DFT results

SevenNet-0 (machine-learned potential) gives YZnGa₅ (P4/mmm) a single-crystal elastic constant C44 of 7.55 GPa, a Hill-averaged Poisson ratio of 0.419, a polycrystalline longitudinal sound velocity of 3.286 km/s, a transverse elastic wave velocity in the polycrystal of 1.230 km/s and a Debye temperature derived from elastic moduli of 154.8 K.